Crystal	Case	Functional	Remark	Adsorption energy of the reacted state relative to the gas-phase molecule (negative if exothermic) [eV]
SiMe4 adsorbed on bare TiN(111), ending in Ti	coverage 1.08 per nm², reacted: split into SiC4H7 (on Ti) and 5 × H (on Ti), 5 C-H bonds opened	vdW-DF2	the same calculation in r2SCAN+rVV10 missed its lab check; other products may be lower	-7.22